Within r²SCAN, Ni_Al at the Al3Sc(111)//Ti(0001) CSL interface (0.87 nm² of interface per solute atom, supercell with 1:4 surface cells, rotation angle 0°, in-plane strains in Ti of -1.6% and -1.6%) (remark: not checked against measurements; an idealized interface, with no sites tried inside the Ti; the conductor would break within itself first) is found to have a ΔEFS of a substitutional solute, bulk Al3Sc site to Al3Sc fracture surface (negative if bound) of 0.54 eV.
Within r²SCAN, Ta migration by the interstitial mechanism in 3C-SiC (space group F-43m) (path: the lowest for long-range travel, charge +4) (remark: not checked against measurements) is found to have a lowest eigenvalue of the saddle-point elastic dipole tensor relative to the orientation-averaged ground state (positive for lattice expansion) of -4.2 eV, an intermediate principal value of the saddle-point elastic dipole tensor relative to the orientation-averaged ground state (positive = expansive) of 3.6 eV and a largest principal value of the saddle-point elastic dipole tensor relative to the orientationally averaged ground-state dipole tensor (positive for lattice expansion) of 7.8 eV.
Within RPBE//rev-vdW-DF2, CH2CH2OH(ads) on CH2CHCH2-precovered Ir(111) with a CH2CHCH2 areal density of 2.9 × 10^14 cm⁻² (surface cell area 1.03 nm²) (remark: the same calculation in rev-vdW-DF2 missed its lab check on clean surfaces) is found to have an E_f [CH4(g)/H2O(g)/H2(g) reference] of 3.40 eV and an E_ads − E_ads(clean surface), positive if weaker of 0.99 eV.
Within HSE06, a gallium–oxygen defect pair (Ga(As)–O(As)) in GaAs (gallium(III) arsenide) (charge-state-specific ground-state geometry) is found to have a lowest principal elastic dipole moment at charge 0 (positive sign: defect expands the lattice) of -10.9 eV, a P2 (q = 0), elastic dipole tensor eigenvalue with P1 ≤ P2 ≤ P3 (positive for expansion) of -7.4 eV and a largest principal value of the elastic dipole tensor in charge state 0 (positive for lattice expansion) of 6.4 eV.
Within HSE06, a tin–zinc defect pair (Sn(Si)–Zn(Si)) in Si (silicon) (charge-state-specific ground-state geometry) (remark: a charge isn't stable at this strain) is found to have a (-1/-2) transition level above the valence band maximum under -2% biaxial (001) in-plane strain, for the lowest-energy orientation of 0.892 eV and a (-1/-2) transition level above the valence band maximum under +2% biaxial (001) in-plane strain, for the lowest-energy orientation of 0.805 eV.
zinc on the silicon site near the interface of a-SiO2 on a-InGaZnO4 (5.7 Å into the amorphous SiO2 from interface 2, at a site bonded to 4 O, Fermi level at the VBM of amorphous InGaZnO4, against hcp Zn and Si) was studied in HSE06 (remark: one site in one model; a hybrid's energy for a metal is a doubtful reference; not checked against measurements), where its ΔEf, charge state 0 equals 8.86 eV and its ΔEf, charge state -1 equals 10.91 eV.
B trapped at a vacancy in Nb (space group Im-3m) (vacancies in equilibrium, under 1 bar each of B2H6 and H2, if no compound forms) was studied in PBEsol on rescaled r2SCAN geometries (remark: not checked against measurements; beyond the dilute limit, so only a formal value), where its log10 of the equilibrium concentration of dissolved B in atoms per host atom at 400 °C equals -1.7 and its log10 of the equilibrium concentration of dissolved B in atoms per host atom at 800 °C equals 1.9.
Within RPBE on rescaled rev-vdW-DF2 geometries, the Mo(111) surface bearing a layer of atomic N (9.7 × 10¹⁴ N atoms/cm²) (remark: the same calculation in rev-vdW-DF2 missed its lab check on pure metals; the layer reconstructs the surface, and other reconstructions may be lower) is found to have a mean adsorption energy per N atom, N taken from gaseous NH3 minus 3/2 H2, negative if exothermic of -0.14 eV.
R3m InGaZnO4 with 11.1% of the Ga atoms replaced by P (1.4×10²¹ cm⁻³) (host crystal with unmixed Ga and Zn layers at its undoped r2SCAN lattice constants, regularly spaced neutral dopants on sites with mirror symmetry only, without spin-orbit effects) was studied in HSE06 on r2SCAN geometries (remark: this method missed its lab check; another form is close in energy, and other methods may prefer it), where its free-carrier optical mass for light polarised along c (rigid-band host, equal electron concentration) equals 1.05 m_e and its m_opt,⊥c (undoped host, RBA, matched electron concentration) equals 0.514 m_e.
Within ωB97M-V/C-PCM//B3LYP-D4, aqueous-phase oxidation of the Ge-Ge bond of Ge(GeH3)2(OH)-GeH3 (Ge cluster model) by H2O2 + HF (microsolvated by 3 additional waters, 1 M etchant with its components preassociated, oxidation via a stepwise route) (remark: this method missed its lab check; the change with temperature is unreliable; ωB97M-V's barriers for Ge and SiGe are far above those from measured etch rates) is found to have a log10 of the Eyring rate constant per bond (s⁻¹) at 80 °C and 1 M preassociated etchant of -10.4.
Within r2SCAN on HSE06 geometries, a carbon–calcium defect pair (C(O)–Ca(Zr)) in monoclinic zirconium dioxide (space group P2_1/c) (charge -1, spin 1/2, on the O site with 3 Zr at a mean 2.09 Å, about C1 symmetry, nucleus: O with 3 Zr at 2.04 to 2.16 Å, 2.74 Å from the atom with the most spin) (remark: in a test radical the isotropic part was over 25% off the all-electron value) is found to have an isotropic ¹⁷O HFCC of -10.4 MHz and a ¹⁷O dipolar hyperfine coupling T (A∥ = a_iso + 2T) of -4.07 MHz.
Within rev-vdW-DF2, an adlayer of atomic Rh on Rh(100) (1.16 nm² cell) (remark: not checked against measurements) is found to have a mean energy of formation per adsorbate from Rh(s) at 0.9 per nm² of 0.83 eV, a mean energy of formation per adsorbate from Rh(s) at 13.8 per nm² of 0.00 eV and a mean energy of formation per adsorbate from Rh(s) at 17.2 per nm² of 0.11 eV.
Within RPBE on r2SCAN geometries, vacancy-mediated migration of rhenium in TiAl3 (titanium trialuminide) (space group I4/mmm) (Re_Al + V_Al start, lowest-energy pair with Re on the Ti site, rich limits from the elemental phases or spontaneous vacancy formation, competing phases ignored) (remark: the same calculation in r2SCAN missed its lab check; diffusion in real samples may be far faster) is found to have a diffusion activation energy at the equilibrium vacancy concentration under Ti-rich conditions of 2.62 eV and a diffusion activation energy at the equilibrium vacancy concentration under Al-rich conditions of 3.14 eV.
The band of the O-H stretch of hydrogen-bonded OH bonded to Si (the lower in wavenumber of 2 such; one mode per cell) at the reacting site after the step Ru(chd)(CO)3 → Ru(chd)(CO)2* + CO (chd = 1,3-cyclohexadiene) on Q³ α-cristobalite SiO2(101) surface (4.9 SiOH nm⁻²) (cell area 1.6 nm²) was studied in PBEsol (remark: such values missed their lab check in r2SCAN+rVV10; the product may have lower forms), where its harmonic frequency ω equals 3479 cm-1.
Within HSE06 ΔSCF on r2SCAN+rVV10 geometries, a Cl atom (in AlCl2; bonded to Al) of the adsorbed product of the step O-H* + AlCl3 → O-AlCl2* + HCl on amorphous HfO2 surface at a coverage of 6.7 OH per nm² (coverage = 0.84/nm2) (remark: not checked against measurements; one small patch, and a learned potential made the glass; the product may have lower forms) is found to have a Cl 2p3/2 binding energy shift relative to Cl bonded to Al in gas-phase AlCl3 of -2.92 eV.
t-ZrO2:Gd (P42/nmc) with 12.5% Gd on the cation sublattice and 3.12% charge-compensating V_O on the O sublattice (in-plane lattice fixed to the polar phase's (001) plane at +2% biaxial strain, most stable orientation of this phase, one Zr28Gd4O62 special quasirandom structure) was studied in r²SCAN (remark: not checked against measurements; the tetragonal cell is distorted, and is tetragonal only on average), where its smallest pseudocubic lattice constant equals 5.195 Å, its length of the middle pseudocubic axis equals 5.224 Å and its longest pseudocubic lattice parameter equals 5.415 Å.
A Zn atom (neighbours O at 1.92, 1.94 and 2.27 Å; H at 1.58 Å; nearest metal Zn at 2.73 Å; 1.58 Å from the defect) at interstitial H (charge -1; as H on metal; nearest metals Zn at 1.6 Å, Zn at 2.0 Å, Zn at 2.7 Å, Zn at 2.9 Å and Zn at 3.0 Å) in amorphous gallium-zinc oxide (1:2 Ga:Zn) was studied in LAK ΔSCF on r2SCAN geometries (remark: not checked against measurements; a learned potential made the glass; usually not the lowest form at this charge; includes a lasting rearrangement of the glass; without the cell's charged background, about 0.2 eV higher per unit of positive charge), where its Zn 2p chemical shift in binding energy, referenced to the average of all Zn sites in the defect-free film equals 0.42 eV.
Within LAK with a full core hole on r2SCAN geometries, an O atom (neighbours Ga at 1.80 Å (which has 4 O), Zn at 1.95 Å (4 O), In at 2.13 Å (5 O)) in low-density a-InGaZnO4 (ρ = 4.75 g/cm³) (pristine, quenched model 7, 1 eV broadening, energies calibrated against the measured ZnO peak) (remark: not checked against measurements; a learned potential made the glass) is found to have a σ_peak (O K-edge absorption, 1st of 2 peaks) of 0.96 Mb and an O K-edge XAS peak cross-section (peak 2 of 2) of 0.46 Mb.
Within r²SCAN, an In atom (bonded to 6 O; to 5 O without the defect; 3.97 Å from the defect) at interstitial H (charge +1; as a hydroxyl; nearest metals In at 2.5 Å, In at 2.6 Å, In at 2.8 Å, Ga at 2.8 Å and In at 3.1 Å) in amorphous indium-gallium oxide (2:1 In:Ga) (remark: such values missed their lab check, which had only other elements; a learned potential made the glass) is found to have a ¹¹⁵In quadrupolar coupling constant C_Q of 323 MHz and an asymmetry parameter η of the electric field gradient tensor of 0.75.
Within PBE0-D3(BJ)//ωB97X-D3(BJ), the protolytic elimination of HCl from HfCl4 + CH3SH to form Hf(CH3S)Cl3 in the gas phase (remark: the same calculation in ωB97M-V missed its lab check on transition metals' reaction enthalpies) is found to have a molar reaction enthalpy ΔrH at T = 298 K of 61.6 kJ/mol.
An In atom (bonded to 5 O at 2.07 to 2.43 Å; 2.5 Å from the defect's centre; 3.1 Å into the amorphous In2O3 from the interface) at an O vacancy (charge +2; 1.3 Å into the amorphous In2O3 from the interface) in a stack of amorphous In2O3 with an amorphous HfO2 overlayer was studied in HSE06 (remark: one small model of the interface; includes a wider rearrangement of the stack), where its net charge on In from ground-state IAO population analysis equals 1.21 e.
Within ωB97M-V/SMD//B3LYP-D4, aqueous SiF3-Ge(SiH3)3 (before any attack on the bond shown by the dash) is found to have a WBI(Si–Ge_leaving) of 0.93, an IAO-derived charge of the silicon center of 1.73 e, a leaving Ge atom charge (IAO) of -0.39 e, a HOMO energy of -9.930 eV and a lowest unoccupied MO energy (orbital may be spatially diffuse) of 0.764 eV.
Within rev-vdW-DF2//r2SCAN+rVV10, the reaction Al(CF3COO)2* + F* + CF3COOH(g) → Al(CF3COO)3* + HF(g) at the added Al atom (originally bonded to 5 F) on α-AlF3 (01-12) surface with one additional AlF3 unit on it (1.92 nm² surface cell) (remark: not checked against measurements; a state may be metastable) is found to have an energy change on ligand uptake of 0.14 eV.
The reaction S-H* + AlMe3 → S-AlMe2* + CH4 (first ligand exchange) on Ge(100)-(2×1), with one SH and one H on each dimer, and every SH on the same side of the row (1.28 nm² cell) was studied in transition-state theory on r2SCAN+rVV10 (remark: this method missed its lab check on barriers), where its log10 of the gas-surface reaction rate in s⁻¹ per free site at a reactant gas pressure of 1 Torr and 100 °C equals 2.8, its log10 of the gas-surface reaction rate in s⁻¹ per free site at a reactant gas pressure of 1 Torr and 200 °C equals 2.1, its log10 of the gas-surface reaction rate in s⁻¹ per free site at a reactant gas pressure of 1 Torr and 300 °C equals 1.6, its log10 of the gas-surface reaction rate in s⁻¹ per free site at a reactant gas pressure of 1 Torr and 400 °C equals 1.3, its log₁₀ of the first-order rate constant for reaction from the adsorbed state, in s⁻¹, at 100 °C equals 6.1 and its log₁₀ of the first-order rate constant for reaction from the adsorbed state, in s⁻¹, at 200 °C equals 7.5.